Computed values

bare W(110) vs. a-SiO2 (4.1 OH/nm²), initial uptake of (cyclopentadienyl)tris(dimethylamido)hafnium after the inhibitor trimethoxy(phenyl)silane (100 Pa; a full layer wherever it stays), precursor at 10 Pa / transition-state theory on r2SCAN+rVV10 (no better than guessing on published processes) (remark: this method missed its lab check on sticking probabilities; first steps on ideal surfaces, not a film's selectivity; one patch of a glass that a learned potential made; the slab has a lower form; this approach missed its lab check on selectivity; uptake on W(110) is rough) / log10 of the uptake rate on W(110) over that on SiO2 (150 °C): -5.9 / log10 of the uptake rate on W(110) over that on SiO2 (250 °C): -6.9 / log10 of the uptake rate on W(110) over that on SiO2 (350 °C): -7.5